We ran G0W0 with the Bethe-Salpeter equation (from r2SCAN) on lithium orthothiophosphate (I-42m) and found that its calculated E_g^opt (G0W0+BSE) is 4.17 eV, its G0W0-BSE energy of the first direct exciton is 4.17 eV and its calculated E_b of the optical-gap exciton is 0.88 eV.